Calculated properties

the magnesium nickel oxide MgNi₂O₃ in Immm was studied in r2SCAN+U, where its average volume per atom equals 9 Å³/atom.